Computed values

PbSnTe2 [P-6m2], superlattice with a 4 + 4 repeat
functional: r2SCAN
atomic volume: 34.2 Å3/atom

Mg2Ca6CN [P4/mmm], superlattice with a 2 + 2 repeat
functional: r2SCAN
calculated density: 1.991 g/cc
average distance from each atom to its closest neighbor: 2.731 angstrom
lattice parameter a: 5.092 angstrom
unit cell dimension c: 20.27 angstrom
average distance between N and its 6 nearest neighbours: 2.519 angstrom
average distance between C and its 6 nearest neighbours: 2.565 angstrom

Ga2BeTe4 [I-4]
functional: rSCAN
remark: doubtful: it includes the strain energy of another functional's geometry
ΔHf: -0.44 eV atom⁻¹

CrHfN2 [I41/amd]
functional: r2SCAN+rVV10
atomic volume: 10.5 Å3/atom